Calculated properties

compound & case & functional & remark & Cu 2p3/2 core-electron binding energy (CEBE) from E_F on a scale anchored to one measured line [eV] & Cu 2p3/2 chemical shift referenced to the substrate's own Cu 2p3/2 line [eV] \\
\hline
clean Cu(111) surface & surface Cu atom (bonded to 9 Cu, and to C and Ru of the adsorbate; 0.1 Å above the adsorbate-free surface's top heavy atom; one of 2 alike) beside reacted tricarbonyl(1,3-cyclohexadiene)ruthenium (split into C8H8O2Ru (on Cu) and CO (on Cu)), coverage 1.14 per nm² & RPBE ΔSCF on r2SCAN+rVV10 geometries & its lab check passed, but had no case like this; other products may be lower & 932.82 & 0.01 \\